formula & space group & method & remark & formation energy per atom [eV/atom] \\
\hline
Ca$_{2}$LiNaCl$_{6}$ & R3 & vdW-DF2 & doubtful: it includes the strain energy of another functional's geometry & -2.50 \\